1. hexagonal InNiNb4C2(11-20) in P-6m2, film 4.7 angstroms in thickness: SG4 calculated bandgap energy 0.00 eV
2. GdFeO3-type VYO3, Ba on the Y site (Ba_Y), 12.5% Ba substitution: DFT-PBEsol near-Fermi-level density of states (DOS, window half-width ≈ 0.4 eV) 0.470 states/eV per atom, spin polarization near the Fermi level 95.34 %, net magnetic moment of the simulation cell (spin only) 15 μ_B, highest spin moment of any atom 1.453 μ_B
3. cubic InPt4Ba in F-43m, Cs on the Ba site (Cs_Ba), substitution level 1/4: PBEsol+U near-Fermi-level density of states (DOS, window half-width ≈ 0.4 eV) 0.448 states/eV per atom
4. tetragonal AgCoY2(110) in P4/mmm, film 9.5 angstroms in thickness: DFT-HSE06 (remark: doubtful) work function φ 3.12 eV
5. tetragonal GaRu4Sc5 in P4/mmm, Cd on the Ga site (Cd_Ga), substitution level 1/4: r2SCAN+SOC near-Fermi-level density of states (DOS, window half-width ≈ 0.4 eV) 0.647 states/eV per atom
6. CaLa2RhS2O4 in P-1: SevenNet-0 (machine-learned potential) bulk modulus B_0 79 GPa
7. MgGa2 in I4/mmm, (110) surface, 6.4 Å film: DFT-r2SCAN work function φ 3.91 eV
8. orthorhombic PbKF2Br(110) in Cmcm, film 10.8 angstroms in thickness: N12-SX (remark: doubtful: it includes the strain energy of another functional's geometry) surface formation energy 0.25 J m⁻²
9. tetragonal Ga3Au4Ba2Sb in P-4m2, As on the Sb site (As_Sb), substitution level 1/4: N12 (remark: doubtful: it includes the strain energy of another functional's geometry) ΔE_sub 0.21 eV
10. Zn2SiO4 in R-3, Ga substituting for Zn (site 2 of 2), 1 in 12: DFT (LDA) (remark: doubtful: it includes the strain energy of another functional's geometry) ΔE_sub 0.85 eV
11. HfNiP in Pnma: DFT-PBEsol near-Fermi-level density of states (DOS, window half-width ≈ 0.4 eV) 0.493 states/eV per atom
12. trigonal Sn2Si9C in P3m1, neutral Si-on-Sn antisite defect (Si_Sn) (next to 3 C and 1 Si), simulation box of 36 atoms: DFT-r2SCAN near-Fermi-level density of states (DOS, window half-width ≈ 0.4 eV) 0.125 states/eV per atom
13. Bi2VSbO8 in I-4: HSEsol+SOC bulk modulus B_0 143 GPa
14. monoclinic AgLaSrSe3 in P21/m: SevenNet-0 (machine-learned potential) atomic volume 27.2 Å³/atom
15. Nb8Ir in Fmmm: DFT-PBEsol bulk modulus B_0 206 GPa
16. antiferrodistortive TiSrO3, Pb on the Ti site (Pb_Ti), substitution level 1/8: BEEF-vdW ΔE_sub 7.94 eV
17. CsCl-type AlPd, Ga on the Pd site (Ga_Pd), 12.5% Ga substitution: DFT-r2SCAN lattice constant a 3.063 angstrom, avg. dopant–NN distance (8 neighbors) 2.686 angstrom, atomic volume change ΔΩ/Ω_0 1.133 %
18. orthorhombic MgBa2As2 in Ibam, C on the As site (C_As), substitution level 1/12: DFT-r2SCAN (remark: doubtful: differences from other cells or methods may come from unequal k-meshes, smearings or other settings) highest spin moment of any atom 0.566 μ_B
19. tetragonal GaZnPd2Sr in I-4m2, neutral Pd vacancy (V_Pd), simulation box of 25 atoms: DFT (LDA) near-Fermi-level density of states (DOS, window half-width ≈ 0.4 eV) 0.454 states/eV per atom
20. rhombohedral Ga2InBP4 in R3m, Sn on the Ga site (Sn_Ga) (site 2 of 2), substitution level 1/8: DFT (LDA) (remark: doubtful) calculated largest E_g near the Fermi energy 0.258 eV
21. WPt6Zn in P4/mmm, neutral Pt-on-Zn antisite, 32-atom cell: DFT-PBEsol near-Fermi-level density of states (DOS, window half-width ≈ 0.4 eV) 0.677 states/eV per atom
22. MgRhNiIn in F-43m: PET-OMat-S (machine-learned potential) bulk modulus B_0 122 GPa
23. triclinic Ga3AlAg4Se8 in P1: DFT-HSE06 mass density 5.367 g/cm³, average distance from each atom to its closest neighbor 2.469 angstrom, lattice constant a 6.799 angstrom, cell length b 7.008 angstrom, c lattice constant 8.438 angstrom, average distance between Al and its 4 nearest neighbours 2.403 angstrom
24. monoclinic NiCo7B8 in Pm, neutral Co vacancy (V_Co) (site 6 of 7), simulation box of 32 atoms: DFT-PBEsol near-Fermi-level density of states (DOS, window half-width ≈ 0.4 eV) 0.375 states/eV per atom